DFT results

| Crystal | Space group | Case | Method | Result | experiment |
|---|---|---|---|---|---|
| CdO | Fm-3m | - | PBEsol+D3(BJ) | DOS near E_F (about ±0.4 eV) 0.303 states/eV per atom | - |
| Fe3Si | Fm-3m | - | DFT-r2SCAN | DOS near E_F (about ±0.4 eV) 0.734 states/eV per atom; near-E_F spin polarization -42.20 %; largest local spin magnetic moment μ_spin 2.658 Bohr magnetons | ordered moment = 2.23 μB (DO3, for Fe, D site, 8 nearest Fe neighbours, neutron diffraction) |
| SrY2Ni4Ga2 | C2/m | neutral vacancy on the Ni sublattice (8-fold site), 27-atom cell | DFT-PBEsol | DOS near E_F (about ±0.4 eV) 0.697 states/eV per atom | - |
| BaCuSn | P6_3/mmc | neutral vacancy on the Ba sublattice, 24-atom cell | DFT-HSE06 | DOS near E_F (about ±0.4 eV) 0.657 states/eV per atom | - |